BaLaZn4 [No. 191] by MACE-MPA-0 (machine-learned potential) → bulk modulus 38 GPa
Nb2VIr [Ama2] by HSE → bulk modulus 249 GPa
NaCd2GaSe4 [No. 31] by GGA-PBEsol → bulk modulus 42 GPa
FrLiCuPo2 [No. 119] by GGA-PBEsol → bulk modulus 23 GPa
MgAgSb [F-43m] by GGA-PBEsol → bulk modulus 67 GPa
Sc2GeSb2Te7 [No. 164] by DFT-LDA → bulk modulus 36 GPa
W2VC2Si [Cm] by SevenNet-l3i5 (machine-learned potential) → bulk modulus 192 GPa
TiRuFeGe [No. 216] by GGA-PBEsol → bulk modulus 240 GPa
Sr2Se3 [No. 109] by SOGGA → bulk modulus 40 GPa
ordered KSe0.5S0.5 [No. 186] by PET-OMAD-S (machine-learned potential) → bulk modulus 17 GPa
W4VN5 [No. 187] by GGA-PBEsol → bulk modulus 394 GPa
Nb3WS8 [No. 166] by rVV10 → bulk modulus 47 GPa
Ni3Al2Bi [No. 187] by GGA-PBEsol → bulk modulus 129 GPa
Hf2CrMn2Fe [No. 12] by GGA-PBEsol → bulk modulus 194 GPa
Sc3AlIr4 [No. 229] by PET-OMAD-S (machine-learned potential) → bulk modulus 182 GPa
Mg2Pb2SnS5 [No. 160] by GGA-PBEsol → bulk modulus 66 GPa
LiTiPdIn [No. 216] by BEEF-vdW → bulk modulus 99 GPa
MgBi2O6 [No. 162] by GGA-PBEsol → bulk modulus 102 GPa
Sc3Ag2Zn [P4/mmm] by r²SCAN → bulk modulus 86 GPa
LaIrSi [P4/nmm] by GGA-PBEsol → bulk modulus 77 GPa
Ta4GeP3 [No. 5] by MACE-MPA-0 (machine-learned potential) → bulk modulus 184 GPa
CaLaPdAg [No. 38] by GGA-PBEsol → bulk modulus 56 GPa
Ag2MnSiS3Se [No. 8] by MACE-MPA-0 (machine-learned potential) → bulk modulus 53 GPa
MoAu3 [Pmmn] by PET-OMat-S (machine-learned potential) → bulk modulus 168 GPa
V2Al [No. 63] by PET-OMat-S (machine-learned potential) → bulk modulus 149 GPa
Na2PtS2 [No. 71] by MACE-MPA-0+D3(BJ) (machine-learned potential) → bulk modulus 52 GPa
Ba2SrNa [No. 47] by GGA-PBEsol → bulk modulus 9 GPa
yavapaiite-type BaGeP2O8 by GGA-PBEsol → bulk modulus 78 GPa
CsCuTe [No. 194] by PET-OMat-S+D3(BJ) (machine-learned potential) → bulk modulus 30 GPa
Ca2PbI6 [C2/m] by rVV10 → bulk modulus 16 GPa
CaRuPdIn [No. 216] by HSE → bulk modulus 108 GPa
LaGdLu2Co4Si4 [Imm2] by MACE-MPA-0 (machine-learned potential) → bulk modulus 92 GPa